{"compound": "H-covered 2×2 InN(0001) with adsorbed N adatoms", "system": "reaction B(C2H5)3(g) + H* → B(C2H5)2* + C2H6(g) (exchange with a surface group; the molecule's C atom bonds to the surface group's H atom, and the rest of the molecule stays on the surface) at a surface N adatom, surface cell area 1.30 nm²", "method": "r²SCAN+rVV10", "TS distance between the C and H atoms that become bonded [Å]": 1.43, "TS bond length of the B–C bond that is cleaved [Å]": 1.86, "TS bond length of the N–H bond that is cleaved [Å]": 1.31, "lower bound on ν_imag at the transition state [1/cm]": 1261}
{"compound": "otherwise clean GaN(10-10) surface", "system": "reaction CH3* + H* → CH4(g) (recombinative desorption) at two bonded surface atoms (In-CH3 and N-H), surface cell area 1.32 nm²", "method": "r²SCAN+rVV10", "TS distance between the C and H atoms that become bonded [Å]": 1.36, "TS bond length of the In–C bond that is cleaved [Å]": 2.41, "TS bond length of the N–H bond that is cleaved [Å]": 1.46, "lower bound on ν_imag at the transition state [1/cm]": 1546}
{"compound": "otherwise clean InP(111)A 2×2 surface", "system": "reaction C2H5* + H* → C2H6(g) (recombinative desorption) at two bonded surface atoms (In-C2H5 and P-H), surface cell area 1.80 nm²", "method": "r²SCAN+rVV10", "TS distance between the C and H atoms that become bonded [Å]": 1.66, "TS bond length of the In–C bond that is cleaved [Å]": 2.38, "TS bond length of the P–H bond that is cleaved [Å]": 1.65, "lower bound on ν_imag at the transition state [1/cm]": 1089}